transition-state theory on rev-vdW-DF2//r2SCAN+rVV10 (no better than guessing on published processes) predicts that the initial uptake of tricarbonyl(trimethylenemethane)ruthenium after the inhibitor 3-hexyne (100 Pa; a layer with a one-molecule gap in each cell wherever it stays) on clean cobalt (0001) versus OH-terminated amorphous SiO₂ (4.1 OH/nm²) (10 Pa precursor partial pressure) (remark: this method missed its lab check on sticking probabilities; first steps on ideal surfaces, not a film's selectivity; one patch of a glass that a learned potential made; the limits are for a further step that takes 1 s or no time; the reference surface relaxed to a lower form; the slab has a lower form; this approach missed its lab check on selectivity; uptake on Co(0001) is rough) has a lower limit of log10 of the uptake-rate ratio Co(0001)/SiO₂ at 250 °C of 2.2, a lower limit of log10 of the uptake-rate ratio Co(0001)/SiO₂ at 350 °C of 1.9, an upper bound of log_10(r_Co(0001)/r_SiO₂), r = uptake rate, at 250 °C of 4.6 and an upper bound of log_10(r_Co(0001)/r_SiO₂), r = uptake rate, at 350 °C of 5.9.